When rhombohedral Ca2Zn15In2 (R-3m) is calculated with r2SCAN, the C11 is 134 GPa, the C12 is 45.8 GPa, the C13 is 41.1 GPa, the C33 is 154 GPa, the C44 is 46.8 GPa and the C14 is -0.6 GPa.
When triclinic C12H18N2O4 (P-1) is calculated with r2SCAN+rVV10, the mean atoms-in-molecules (AIM) basin volume for C is 8.4 Å^3, the mean atoms-in-molecules (AIM) basin volume for H is 5.5 Å^3, the mean atoms-in-molecules (AIM) basin volume for O is 18.2 Å^3 and the mean atoms-in-molecules (AIM) basin volume for N is 9.1 Å^3.
We ran r2SCAN on tetragonal Mn2RhPd9 (P4/mmm) and found that its plasma energy is 5.17 eV, its Fermi velocity vF (rms) is 4.36 ×10⁵ m/s, its resistivity–mean free path product (ρλ) is 10.6 ×10⁻¹⁶ Ω m², its smallest principal plasma frequency is 4.68 eV, its highest plasma frequency ωp in any direction is 5.40 eV and its figure of merit ρλ along the optimal transport axis is 9.33 ×10⁻¹⁶ Ω m².
When triclinic ReHCl6 (P-1) is calculated with r2SCAN+rVV10, the magnetic moment is 0.00 μB per atom.